Formula; System; Theory; Dipole moment (1.8 Å apart) [D]; Dipole moment (2 Å apart) [D]; Dipole moment (2.2 Å apart) [D]
an isolated pair of neutral Na and Pd atoms; lowest electronic state found, positive if the Pd end is positive; scalar-relativistic r2SCAN; -3.42; -3.75; -4.20